Simulation summary

Formula & Space group & Method & Remark & V/N [Å3/atom] \\
\hline
rhombohedral PdAgN$_2$ & R$\bar{3}$m, rhombohedral & MACE-MPA-0 (machine-learned potential) & - & 13.2 \\
Y2MnNi3Ge4 & C222 & r²SCAN & doubtful: a missing or small moment may come from starting with too little spin, or none & 15.9 \\
SrLaZn2Si2 & P-3m1 & r²SCAN & - & 23.2 \\
PtTiGeSi & Pmn21 & r²SCAN & - & 16.0 \\